Simulation summary

Al$_7$Pd$_4$Ca$_3$ (C2/m)
functional: DFT-r2SCAN
DOS(E$_F$): 0.34 per eV per atom

BiCdSrK$_2$Sb (Pmc2$_1$)
functional: r2SCAN+rVV10
potassium 3p occupation number per atom: 6.0
occupied K 3p band centre relative to the VBM: -15.08 eV
cadmium 4d occupation number per atom: 10
occupied Cd 4d band centre relative to the VBM: -8.77 eV
bismuth 6s occupation number per atom: 1.8
occupied Bi 6s band centre relative to the VBM: -10.16 eV